Computed values

Task: estimate the DFT (PBEsol) result for AlN8Si2Ti4 (R3m).
Answer: volume 9.9 Å³/atom